When Zr at the Σ11 (113)[1-10] symmetric tilt grain boundary in fcc Cu (one solute atom per 0.85 nm²) is calculated with PBEsol (remark: only its sign in r2SCAN was checked against measurements), the Rice-Wang change in cleavage work per impurity atom (negative when embrittling), impurity at its minimum-energy site on either cleaved surface is -0.05 eV. When Nb at the Mo/TiN coincidence phase boundary, (110) plane of Mo against the N-terminated (111) plane of TiN (0.98 nm² of interface per solute atom, surface cell ratio 14:13, relative rotation 0.8°, residual TiN strain 0.2% / -2.7%) is calculated with PBEsol (remark: the same calculation in r2SCAN missed its lab check; an idealized interface, with no sites tried inside the TiN; the fracture surfaces are metastable), the Rice-Wang ΔW_sep per solute, solute retained on the cleaved Mo surface (< 0 embrittling) is 0.37 eV. When magnesium solute at the Σ11[1-10](113) symmetrical tilt grain boundary in face-centered cubic iridium (0.86 nm² per solute atom) is calculated with PBEsol (remark: only its sign in r2SCAN was checked against measurements), the Rice-Wang change in cleavage work per impurity atom (negative when embrittling), impurity at its minimum-energy site on either cleaved surface is -1.35 eV. When chlorine at the coincidence-lattice interface of rhodium (111) with the nitrogen-terminated (0001) face of WC-type TaN (1.00 nm² of interface per solute atom, surface cell ratio 16:13, relative rotation 13.9°, residual TaN strain 1.5% / 1.5%) is calculated with PBEsol (remark: the same calculation in r2SCAN missed its lab check; an idealized interface, with no sites tried inside the TaN; the fracture surfaces are metastable), the Rice-Wang ΔW_sep per solute, solute retained on the cleaved TaN surface (< 0 embrittling) is -4.54 eV. We ran RPBE on Pd at the Cu/TiN coincidence phase boundary with (111) planes facing each other and Ti-terminated TiN (0.66 nm² of interface per solute atom, surface cell ratio 4:3, relative rotation 30°, residual TiN strain -2.4% / -2.4%) (remark: the same calculation in r2SCAN missed its lab check; an idealized interface, with no sites tried inside the TiN; the conductor would break within itself first) and found that its Rice-Wang ΔW_sep per solute, solute retained on the cleaved Cu surface (< 0 embrittling) is 0.13 eV. When B at the Σ13 (431)[-111] symmetric tilt grain boundary in bcc Mo (1.01 nm² per solute atom) is calculated with RPBE (remark: only its sign in r2SCAN was checked against measurements), the Rice-Wang change in cleavage work per impurity atom (negative when embrittling), impurity at its minimum-energy site on either cleaved surface is 0.34 eV. When oxygen solute at the Σ11[1-10](113) symmetrical tilt grain boundary in face-centered cubic rhodium (0.84 nm² per solute atom) is calculated with PBEsol (remark: only its sign in r2SCAN was checked against measurements), the Rice-Wang change in cleavage work per impurity atom (negative when embrittling), impurity at its minimum-energy site on either cleaved surface is -3.00 eV. We ran r2SCAN on substitutional Ag on the Al site at the Σ3 (112)[1-10] symmetric tilt grain boundary of CsCl-type NiAl (0.80 nm² per solute atom) (remark: not checked against measurements) and found that its Rice-Wang change in cleavage work per impurity atom (negative when embrittling), impurity at its minimum-energy site on either cleaved surface is -0.51 eV, its ΔW_sep (solute at its lowest-energy fracture-surface site) is -0.10 J/m² and its surface segregation energy from a substitutional site in bulk NiAl, solute at its most stable site on either fracture surface (negative if bound) is -0.91 eV.